[hybrid DFT (HSE06)] germanium, Y on a lattice site, charge -1, Y relaxed off the site (remark: from a small supercell, whose images affect the defect strongly): Y–Ge distance for the 3 nearest Ge atoms among the neighbors of Y and of its initial site = 2.82 Å, distance r(Y–Ge) to the 4th nearest Ge (counting atoms neighbouring Y or its site before relaxation) = 2.98 Å